Simulation summary

Within r2SCAN, tetragonal Rb<sub>2</sub>NaCu<sub>2</sub>F<sub>7</sub> in I4/mmm, tetragonal is found to have a heat of formation of -2.4 eV atom⁻¹.